crystal & case & functional & remark & result \\
\hline
amorphous Si3N4 with 4.3 NH2 and 4.3 NH per nm² & reaction N-H* + WF6 → N-WF5* + HF at a full inhibitor layer of acetylacetone (enol) (bound by Hacac + NH2* → C5H7O2* + NH3; 3.4 per nm²), less one molecule per cell,, 1.16 nm² cell & r2SCAN+rVV10 & not checked against measurements; from a constrained structure, not a true saddle; its edge-sharing tetrahedra may be unusually reactive; one patch of a glass that a learned potential made; the slab has a lower form & transition-state energy referenced to the reactants at infinite separation 0.93 eV; activation energy E$_a$ referenced to the adsorbed state 1.40 eV; transition-state energy difference between the inhibited and uninhibited surfaces (inhibited − uninhibited, each at its best site) 1.37 eV \\
amorphous InGaZnO4 with 6.9 OH per nm² & reaction O-H* + Ru(EtCp)2 → O-Ru(EtCp)* + EtCpH (Ru(EtCp)2 = bis(ethylcyclopentadienyl)ruthenium) at a full inhibitor layer of butanethiol (bound by BuSH + OH* → C4H9S* + H2O; 5.2 per nm²), 1.16 nm² cell & HSE06-D3(BJ)//r2SCAN+rVV10 & not checked against measurements; from a constrained structure, not a true saddle; one patch of a glass that a learned potential made; the slab has a lower form & transition-state energy referenced to the reactants at infinite separation 6.01 eV; activation energy E$_a$ referenced to the adsorbed state 6.73 eV; transition-state energy difference between the inhibited and uninhibited surfaces (inhibited − uninhibited, each at its best site) 5.29 eV \\
clean molybdenum (110) surface & reaction [C5H14NSi]* + Mo(NMe2)4 → NMe2* + [C5H14NSi]Mo(NMe2)3* (Mo(NMe2)4 = tetrakis(dimethylamido)molybdenum) at a full inhibitor layer of (dimethylamino)trimethylsilane (bound by SiMe3(NMe2) → SiC5H14N* + ½ H2; 2.0 per nm²), A = 1.54 nm² per cell & r2SCAN+rVV10 & not checked against measurements; an unconfirmed saddle & transition-state energy referenced to the reactants at infinite separation 1.18 eV; activation energy E$_a$ referenced to the adsorbed state 1.81 eV \\
clean tungsten (110) surface & reaction MoF6 → MoF5* + F* at a full inhibitor layer of 3-hexyne (bound by hexyne → C6H9* + ½ H2; 3.4 per nm²), A = 1.48 nm² per cell & optB88-vdW//r2SCAN+rVV10 & not checked against measurements; from a constrained structure, not a true saddle; its electronic state is in doubt & transition-state energy referenced to the reactants at infinite separation -0.66 eV; transition-state energy difference between the inhibited and uninhibited surfaces (inhibited − uninhibited, each at its best site) 2.04 eV \\
hydrogenated amorphous silicon carbide (SiC:H) with 42% H (modelled as Si40C44H60) & reaction Si-H + NH3 → Si-NH2 + H2 of one molecule with one Si-H bond, at one 1.5 Å bond picked for a low transition state, with the attacked Si bonded to 1 H and 3 C, and the leaving H to 1 Si & r2SCAN on r2SCAN+rVV10 geometries & barely checked against measurements; the glass is a bond-switching model; other bonds change too; probably about 0.2 eV too low, to judge by coupled cluster on molecules & E$_{TS}$ (vs. free gas + empty glass) 1.75 eV; barrier to reaction from the molecule's energetically most favourable state beside the bond 1.80 eV \\
clean (100) surface of TiN & reaction Ru(EtCp)2 → C14H17Ru* + H* (by C-H scission, on the surface's metal atoms; Ru(EtCp)2 = bis(ethylcyclopentadienyl)ruthenium) at a full inhibitor layer of butylphosphonic acid (bound by BuPO3H2 → PC4H10O3* + ½ H2; 5.6 per nm²), A = 1.78 nm² per cell & rev-vdW-DF2//r2SCAN+rVV10 & not checked against measurements; a surface atom is drawn up, over an unknown barrier; from a constrained structure, not a true saddle; its electronic state is in doubt & transition-state energy referenced to the reactants at infinite separation 9.75 eV; activation energy E$_a$ referenced to the adsorbed state 10.15 eV; transition-state energy difference between the inhibited and uninhibited surfaces (inhibited − uninhibited, each at its best site) 9.27 eV \\
Si$_{44}$O$_{66}$ model of amorphous SiOₓ with x = 1.5 & reaction Si-O + H2O → Si-OH + H-O of one molecule with one Si-O bond, at a typical Si–O–Si linkage of 156°, breaking bond 1.63 Å, target Si bonded to 4 O, leaving O to 2 Si & r2SCAN on r2SCAN+rVV10 geometries & barely checked against measurements; the glass is a bond-switching model; probably about 0.2 eV too low, to judge by coupled cluster on molecules & E$_{TS}$ (vs. free gas + empty glass) 1.50 eV; barrier to reaction from the molecule's energetically most favourable state beside the bond 1.77 eV \\
porous organosilicate glass (SiCOH) with two methyl groups to three Si (modelled as Si27C18O45H54) & reaction Si-O + HCl → Si-Cl + H-O of one molecule with one Si-O bond, lowest found in a search over such bonds & r2SCAN+rVV10 & barely checked against measurements; the glass is a bond-switching model; probably about 0.2 eV too low, to judge by coupled cluster on molecules; a higher saddle may lie on the way & E$_{TS}$ (vs. free gas + empty glass) 0.85 eV \\